We ran DFT-r2SCAN on tetragonal Sr2Pb3 (P4/mbm, No. 127) and found that its computed band gap E_g is 0.00 eV.
We ran DFT-r2SCAN on NaNbWB6 (R3m) and found that its r2SCAN electron-phonon resistivity at room temperature in the lowest-resistivity direction is 14.04 μΩ·cm, its r2SCAN electrical resistivity anisotropy ratio (max/min) is 1.22, its ρ_ph(77 K) from Ziman's formula with r2SCAN is 1.27 μΩ·cm, its r2SCAN phonon-limited TCR at room temperature is 0.488 % per K, its τ_Drude (300 K, r2SCAN) is 33.1 fs and its plasma energy ħω_p (r2SCAN) is 3.04 eV.
When orthorhombic Y3Ru4Zn2Sn5 (Immm, No. 71) is calculated with DFT-r2SCAN, the spin polarization of the current (negative for minority spin) is 0.0 %, the lowest plasma frequency ω_p along any direction is 2.41 eV, the largest principal plasma frequency is 4.50 eV, the product of bulk resistivity and electron mean free path is 17.8 10⁻¹⁶ Ω m², the product of bulk resistivity and mean free path along the most favourable axis is 10.4 10⁻¹⁶ Ω m² and the product of bulk resistivity and mean free path along the least favourable axis is 29.5 10⁻¹⁶ Ω m².
When rhombohedral ScHfTi2N4 (R3m, No. 160) is calculated with DFT-r2SCAN, the flat-surface solar absorptance is 43 %, the plasmonic quality factor −ε_1/ε_2 at 633 nm is 0.50, the reflectivity at 633 nm is 46 %, the ΔR between polarizations at 633 nm is 16 points and the ω_p,mid/ω_p,max (principal values) is 1.
When orthorhombic Li2MgPtS3 (Pmmn, No. 59) is calculated with a learned potential, on a structure that the potential relaxed and DFT didn't, the mean atomic volume of the structure optimised with a machine-learned potential and not with DFT is 17.89 Å3/atom, the MLFF formation energy E_form of the MLFF-optimised structure without DFT re-optimisation is -1.150 eV per atom and the machine-learned force field energy above the hull of competing phases (MLFF-optimised geometry, not optimised by DFT) is 135 meV/atom.
When tetragonal Rb2CdSiTe4 (I-42m, No. 121) is calculated with r²SCAN+rVV10, the volume is 34.6 Å3/atom.
When orthorhombic TlPbTeBr (Cmcm, No. 63) is calculated with r²SCAN+rVV10, the mass density is 7.67 g/cc and the cohesive energy (E_coh) is 3.07 eV per atom.
When trigonal PbTi4Cl4 (P-3m1, No. 164) is calculated with DFT-r2SCAN, the width of the transparency window above the lowest plasmon is 0.00 eV, the width of the energy window where the principal components of Re ε differ in sign is 0.85 eV, the chroma C* is 7, the L* value is 72, the a* (redness/greenness) is 1 and the color coordinate b* is -7.